Task: estimate the collision-limit rate theory on r²SCAN-D4//ωB97X-D3(BJ) result for the gas-phase ligand exchange TiHCpCl2 + AlH3 → TiH2CpCl + AlH2Cl (remark: not checked against measurements; no saddle was found, and the real rate may be far lower; the pair may be trapped as a complex).
Answer: log10 of the upper-bound bimolecular rate constant in cm³/(molecule·s) at 100 °C (high-pressure limit) -13.3, log10 of the upper-bound bimolecular rate constant in cm³/(molecule·s) at 200 °C (high-pressure limit) -12.2, log10 of the upper-bound bimolecular rate constant in cm³/(molecule·s) at 300 °C (high-pressure limit) -11.5 and log10 of the upper-bound bimolecular rate constant in cm³/(molecule·s) at 400 °C (high-pressure limit) -10.9

Task: estimate the collision theory for hard spheres 5 Å across result for the gas-phase abstraction TaH3Cp2 + F → TaH2Cp2 + HF (remark: not checked against measurements; no saddle was found, and the real rate may be far lower).
Answer: log10 of the upper-bound bimolecular rate constant in cm³/(molecule·s) at 100 °C (high-pressure limit) -9.3, log10 of the upper-bound bimolecular rate constant in cm³/(molecule·s) at 200 °C (high-pressure limit) -9.2, log10 of the upper-bound bimolecular rate constant in cm³/(molecule·s) at 300 °C (high-pressure limit) -9.2 and log10 of the upper-bound bimolecular rate constant in cm³/(molecule·s) at 400 °C (high-pressure limit) -9.2